Calculated properties

r2SCAN+rVV10 run on monoclinic AgBeAlTe3 (Cm, No. 8) finished: theoretical energy gap = 1.52 eV
HSE06 run on tetragonal ordered Ga0.25Al0.75Sb (I-42m, No. 121) finished: theoretical energy gap = 1.46 eV
DD-r2SCANH with spin-orbit coupling run on tetragonal BaHgSe (P4/nmm, No. 129) finished: theoretical energy gap = 0.57 eV
r2SCAN run on trigonal BiAl(BO3)2 (P-31c, No. 163) finished: theoretical energy gap = 4.74 eV
DD-RSH-CAM with spin-orbit coupling run on cubic ordered K0.5Li0.5Ba0.5Ca0.5H3 (F-43m, No. 216) finished: theoretical energy gap = 4.93 eV
r2SCANh run on monoclinic CuMg23Cd7GaO32 (Cm, No. 8) finished: theoretical energy gap = 1.68 eV
HSE06 run on triclinic EuMg3(BF4)8 (P-1, No. 2) finished: theoretical energy gap = 4.52 eV
r2SCANh run on monoclinic Ca2LaSbO6 (P21/c, No. 14) finished: theoretical energy gap = 5.25 eV
HSE06 run on LiBiCuSbS4 (Pmn21) finished: theoretical energy gap = 1.87 eV
HSE06 run on tetragonal CuHgBeAlTe4 (I-4, No. 82) finished: theoretical energy gap = 1.73 eV
HSE06 run on orthorhombic BaTb2S4 (Pnma, No. 62) (remark: 4f levels left out) finished: theoretical energy gap = 2.62 eV
r2SCAN run on Zr2NiGe2PS (P4/nmm) finished: theoretical energy gap = 0.00 eV
HSE06 run on monoclinic BiScSn6O16 (C2/m, No. 12) finished: theoretical energy gap = 1.62 eV
HSE06 run on monoclinic Li2Tl3AgIn6Se12 (C2/m, No. 12) finished: theoretical energy gap = 0.78 eV
G0W0 with spin-orbit coupling run on hexagonal SrIn2P2 (P63/mmc, No. 194) finished: theoretical energy gap = 1.12 eV
HSE06 run on triclinic KHTe2O6F2 (P1, No. 1) finished: theoretical energy gap = 4.48 eV
r2SCAN+rVV10 run on Cs2C14As3 (P-1) finished: theoretical energy gap = 0.00 eV
DD-RSH-CAM with spin-orbit coupling run on tetragonal ordered NaIn0.5Al0.5Se2 (I-42m, No. 121) finished: theoretical energy gap = 3.19 eV
G0W0 with spin-orbit coupling run on triclinic Ti4Sn14IrTaO40 (P-1, No. 2) finished: theoretical energy gap = 2.13 eV
DD-r2SCANH with spin-orbit coupling run on Sn2O(SO4) (P-421c) finished: theoretical energy gap = 5.78 eV
G0W0 with spin-orbit coupling run on Mg2TlIn5Si2As2P8 (P-421m) finished: theoretical energy gap = 1.15 eV
r2SCAN run on rhombohedral Cs6Pt5 (R-3, No. 148) finished: theoretical energy gap = 0.00 eV
HSE06 run on monoclinic CaYSiBO6 (Cm, No. 8) finished: theoretical energy gap = 6.38 eV
HSE06 run on orthorhombic K2NaZn4InF12 (Imm2, No. 44) finished: theoretical energy gap = 4.83 eV
HSE06 run on rhombohedral Sc2Al2C3 (R-3m, No. 166) finished: theoretical energy gap = 0.56 eV
HSE06+D3 run on triclinic ordered CsK0.75Na0.25WS4 (P1, No. 1) finished: theoretical energy gap = 2.65 eV
HSE06 run on monoclinic Na5IO6 (C2/m, No. 12) finished: theoretical energy gap = 3.98 eV
r2SCAN+rVV10 run on rhombohedral BaSr2La2YTe6 (R-3m, No. 166) finished: theoretical energy gap = 0.00 eV
HSE06 run on cubic ordered Hg0.125Cd0.875Te (F-43m, No. 216) finished: theoretical energy gap = 1.27 eV
G0W0 with spin-orbit coupling run on tetragonal bismuth oxide (Bi2O3) (P42/n, No. 86) finished: theoretical energy gap = 2.54 eV; vs lab value: Bi2O3 (P21/c): band gap = 2.8 eV (approximate)
HSE06 run on ZrTe4 (P4/mcc) finished: theoretical energy gap = 0.00 eV
HSE06 run on orthorhombic Cs2AgVSe4 (Fddd, No. 70) finished: theoretical energy gap = 2.01 eV